First-principles data

crystal & space group & system & functional & remark & result \\
\hline
Ba2ScNbO6 & P4/mmm & +2% uniaxial strain along [110] & r2SCAN & - & strain-induced change in total energy 4.190 meV atom⁻¹; uniaxial stress (tension positive) 5.008 GPa \\
InGa3N4 & P3m1 & +1% biaxial strain in the (0001) plane, other dimensions held & LDA & - & strain-induced change in total energy 3.148 meV atom⁻¹; average in-plane normal stress (+ tensile, − compressive) 4.044 GPa \\
CoPd & R-3m, no. 166 & +2.25% strain applied along the [0001] axis & MEAM (force field) & - & strain-induced change in total energy 6.556 meV atom⁻¹; uniaxial stress (tension positive) 7.172 GPa \\
AlBN$_2$ & P3m1, no. 156 & under biaxial strain of -3% in the (0001) plane & PBE & - & strain-induced change in total energy 27.80 meV atom⁻¹; average in-plane normal stress (+ tensile, − compressive) -18.28 GPa \\
KSrHfBiO$_6$ & F-43m, no. 216 & under biaxial strain of +2.25% in the (001) plane & vdW-DF-cx & - & strain-induced change in total energy 14.55 meV atom⁻¹; average in-plane normal stress (+ tensile, − compressive) 6.814 GPa \\
SiO2 & P6222 & +1% biaxial strain in the (0001) plane & non-SCC DFTB (tight binding) & - & strain-induced change in total energy 1.123 meV atom⁻¹; average in-plane normal stress (+ tensile, − compressive) 1.382 GPa \\
lead zirconium oxide (PbZrO$_3$) & Amm2, no. 38 & under biaxial strain of -1.5% in the (100) plane & PBEsol & - & strain-induced change in total energy 5.573 meV atom⁻¹; average in-plane normal stress (+ tensile, − compressive) -4.246 GPa \\
MoNi$_2$Sn & Fm-3m, no. 225 & under biaxial strain of +1.5% in the (001) plane & MACE-MPA-0 (machine-learned potential) & - & strain-induced change in total energy -1.035 meV atom⁻¹; average in-plane normal stress (+ tensile, − compressive) -0.377 GPa \\
orthorhombic germanium(II) sulfide & - & uniaxial [010] strain of +2%, laterally clamped & rev-vdW-DF2 & - & strain-induced change in total energy 2.136 meV atom⁻¹; uniaxial stress (tension positive) 1.784 GPa \\
MnGa$_4$ & Im-3m, no. 229 & under biaxial strain of +2.4% in the (001) plane & PBEsol & doubtful & strain-induced change in total energy 11.80 meV atom⁻¹ \\
Cd2B2O5 & P-1 & +1.5% biaxial strain in the (010) plane & PBE & - & strain-induced change in total energy 2.359 meV atom⁻¹; average in-plane normal stress (+ tensile, − compressive) 2.103 GPa \\
Na3Ag2F5 & Immm & +1% uniaxial strain along [001] & PBE & - & strain-induced change in total energy 0.232 meV atom⁻¹; uniaxial stress (tension positive) 0.451 GPa \\
In3GaN4 & Pm & +2.4% shear strain between [010] and [100] & GFN1-xTB (tight binding) & - & strain-induced change in total energy 0.783 meV atom⁻¹; shear stress component 0.649 GPa \\
rutile stannic oxide & P4$_2$/mnm, no. 136 & sheared by +2.25% between the [100] and [001] axes & PBE+SOC & - & strain-induced change in total energy 1.679 meV atom⁻¹; shear stress component 1.899 GPa \\
ordered Ti$_{0.5}$Hf$_{0.5}$O$_2$ & F-43m, no. 216 & biaxially strained by +1% in the (001) plane, cell otherwise fixed & PBEsol & - & strain-induced change in total energy 3.147 meV atom⁻¹; average in-plane normal stress (+ tensile, − compressive) 1.853 GPa \\
Co$_2$PtPd$_2$Ni$_3$ & Pmm2, no. 25 & sheared by +4.5% between the [001] and [100] axes & PET-OMat-S (machine-learned potential) & - & strain-induced change in total energy 8.677 meV atom⁻¹; shear stress component 4.876 GPa \\